DFT results

a parallel bilayer of WSe2 sliding from AbA BcB to AbA CaC stacking, at +2% biaxial strain, sites lettered from the bottom, anions in capitals; r²SCAN+rVV10 (remark: not checked against measurements); strained lattice constant a (fixed at the isolated layer's value at this strain) 3.369 Å; change in the electrostatic potential rise from the vacuum below to the vacuum above 107.9 mV; switchable 2D sheet polarization (half the size of the change in dipole per area normal to the plane) 0.478 pC/m; binding energy per area between adjacent layers 20.78 meV Å⁻²; sliding energy barrier 15.73 meV per unit cell; lateral sliding barrier divided by the in-plane cell area 1.600 meV Å⁻²
multilayer MoS2 with 8 layers in the AbA-BcB-CaC-AbA-BcB-CaC-AbA-BcB configuration, stacking notation starts at the bottom, capitals mark anions; rev-vdW-DF2 (remark: not checked against measurements); unit-cell parameter frozen at the single-layer value 3.163 Å; interlayer binding energy Eb per interface 22.67 meV Å⁻²; electrostatic potential of the top vacuum region relative to the bottom one -443.4 mV; out-of-plane 2D polarisation (positive upwards) -3.926 pC/m
7-layer stack of BN in Ab Bc Ca Ab Bc Ca Ab stacking, stacking notation starts at the bottom, capitals mark anions; r²SCAN+rVV10; unit-cell parameter frozen at the single-layer value 2.498 Å; electrostatic potential of the top vacuum region relative to the bottom one 739.1 mV; out-of-plane 2D polarisation (positive upwards) 6.544 pC/m
multilayer WS2 with 4 layers in AbA/BcB/CaC/BcB registry, stacking notation starts at the bottom, capitals mark anions; LDA (remark: not checked against measurements); unit-cell parameter frozen at the single-layer value 3.131 Å; electrostatic potential of the top vacuum region relative to the bottom one -78.9 mV; out-of-plane 2D polarisation (positive upwards) -0.699 pC/m